{"compound": "TiSi3C4", "space_group": "P-4m2", "system": "+2% biaxial strain in the (001) plane", "method": "DFT-LDA", "remark": "doubtful", "hole mass (harmonic mean over directions) [m_e]": 0.683}
{"compound": "orthorhombic AlB2N3", "space_group": "Cmc2_1, orthorhombic", "method": "DFT (PBEsol)", "hole mass (harmonic mean over directions) [m_e]": 0.686, "shear modulus (Hill average) [GPa]": 217.8, "Young's modulus (Hill average) [GPa]": 528.6, "highest zone-centre vibration of the computed cell [cm⁻¹]": 996.1, "energy of mixing from AlN and BN in the P63mc structure [meV/atom]": 150.2, "Poisson's ratio (Hill average)": 0.213}
{"compound": "zinc blende ZnTe", "system": "-1.2% biaxial strain in the (001) plane", "lab value": "unstrained ZnTe (F-43m): hole mass 0.6 m_e (300 K), shear modulus 23.5 GPa, Young's modulus 61.1 GPa, Poisson's ratio 0.3", "method": "DFT (PBEsol)", "hole mass (harmonic mean over directions) [m_e]": 0.185, "shear modulus (Hill average) [GPa]": 24.14, "Young's modulus (Hill average) [GPa]": 63.12, "energy relative to the unstrained cell [meV/atom]": 2.304, "Poisson's ratio (Hill average)": 0.307}
{"compound": "tetragonal AlPS4", "space_group": "I-4, tetragonal", "method": "SCAN", "remark": "doubtful", "hole mass (harmonic mean over directions) [m_e]": 1.025}
{"compound": "tetragonal PbHCl", "space_group": "P4/nmm, tetragonal", "system": "on the lattice of PbFCl", "method": "DFT (PBE)", "hole mass (harmonic mean over directions) [m_e]": 0.464}
{"compound": "tetragonal SrWS4", "space_group": "I4_1/a, tetragonal", "method": "r2SCAN+rVV10", "hole mass (harmonic mean over directions) [m_e]": 1.259}
{"compound": "ZnGeN2", "space_group": "R-3m", "method": "PBE+D3(BJ)", "hole mass (harmonic mean over directions) [m_e]": 0.618}
{"compound": "tetragonal BeZnS2", "space_group": "P-4m2, tetragonal", "system": "-3.6% uniaxial strain along [001]", "method": "DFT (PBE)", "hole mass (harmonic mean over directions) [m_e]": 0.446, "energy relative to the unstrained cell [meV/atom]": 5.865, "uniaxial stress, positive in tension [GPa]": -2.855}